Calculated properties

Task: estimate the r2SCAN+rVV10 result for the reaction SiCl4(g) → SiCl3* + Cl* (dissociative adsorption) at two bonded surface atoms (bare Si and bare Si) on otherwise H-passivated Si(110) surface (1.25 nm² surface cell).
Answer: ΔZPE‡ (transition state minus adsorbed state) 0.00 eV, zero-point energy correction to the transition-state energy relative to the separated reactants 0.02 eV, ΔZPE_ads before reaction 0.01 eV and zero-point energy correction to the reaction energy from the separated reactants to the product 0.04 eV

Task: estimate the r2SCAN+rVV10 result for the etch step (*O)2SiF2 + CHF3(g) → (*O)SiF3 + *OCHF2 (CHF3 breaking the Si-O back bond) on α-quartz SiO2(0001) with 9.7 F per nm² (1.44 nm² cell).
Answer: ΔZPE‡ (relative to the adsorbed state) -0.03 eV, ZPE correction to the transition-state energy relative to the separated reactants 0.00 eV, ZPE correction to E_ads (before reaction) 0.02 eV and ZPE correction to the reaction energy (separated reactants → product) 0.06 eV